According to hybrid DFT (HSE06), a (010)-oriented surface of InGa3PAs3 (P1, #1) (6.0 Å thick layer) has a computed minimum vertical band gap of 1.217 eV.
According to r²SCAN+SOC, MoAl4 (I4/m) (remark: doubtful: it includes the strain energy of another functional's geometry) has a ΔHf of -0.2 eV/atom.
At the hybrid DFT (HSE06) level, a (11-20)-oriented surface of Zr2W2C3 (R-3m, #166) (4.7 Å thick layer) shows a near-Fermi-level density of states (DOS, window half-width ≈ 0.2 eV) of 0.290 states/eV per atom.
According to r²SCAN+rVV10, a (110)-oriented surface of TiO2-II (7.0 Å thick layer) has an electron affinity χ of 4.5 eV. Experiment gives TiO2 (phase not stated) an electron affinity of 4.8 eV (single crystal, (110) face, derived from measured work function minus bulk Fermi level depth, UPS and conductivity).
According to DFT (PBEsol), In on the Al site (site 1 of 3) in PtCuAl6 (P4/mmm, #123) (substitution level 1/24) has a near-Fermi-level density of states (DOS, window half-width ≈ 0.4 eV) of 0.361 states/eV per atom.
At the DFT (PBEsol) level, Si on the Al site (14-fold site) in NpFe4Al8 (I4/mmm, #139) (6.25% Si-doped) (remark: doubtful) shows a near-Fermi-level density of states (DOS, window half-width ≈ 0.4 eV) of 0.987 states/eV per atom, a spin polarization near the Fermi level of 29.60 %, a cell spin magnetic moment of 16.58 μ_B and a largest single-site spin moment (m_max) of 3.142 μ_B.
At the AM05 level, a film with its surfaces parallel to the (110) planes of Fe4CoAl (about 8 Å thick, with gallium in place of the outermost aluminum) shows a work function Φ of 4.6 eV.
At the DFT (r2SCAN) level, a (100)-oriented surface of SnSi3 (Pmmn, #59) (10.1 Å thick hydrogen-passivated film) shows a computed minimum vertical band gap of 1.347 eV.
According to vdW-DF-cx, Bi on the Ge site (site 4 of 7) in SnGe7SeTe7 (P1, #1) (substitution level 1/14) has a computed occupied-unoccupied gap of 0.000 eV.
According to DFT (PBEsol), MgZrPdIn (F-43m, #216) has a near-Fermi-level density of states (DOS, window half-width ≈ 0.4 eV) of 0.414 states/eV per atom.
At the hybrid DFT (HSE06) level, the (010) surface of Hf2TiMoN2 (Amm2) (11.2 Å film) shows a work function Φ of 3.7 eV.
At the hybrid DFT (HSE06) level, CaAu2GeS2Se2 (C2, #5) shows a volume of 27 Å³ per atom.
At the rVV10 level, a sheet of PdTaF6 (C2/m) (1 layer) shows an energy of cleavage of 0.3 J/m².
At the WC level, HfZr3Co4Zn2 (C2, #5) shows a near-Fermi-level density of states (DOS, window half-width ≈ 0.4 eV) of 0.889 states/eV per atom.
According to SevenNet-0 (machine-learned potential), Zr substituting for Ba (site 2 of 2) in Ba3Cu4P4 (P-3m1) (1 in 9) has a substitutional energy of -0.1 eV.
At the AM05 level, a neutral Zr monovacancy in ZrNb3C4 (R-3m, #166) (32-atom supercell) shows a near-Fermi-level density of states (DOS, window half-width ≈ 0.4 eV) of 0.342 states/eV per atom.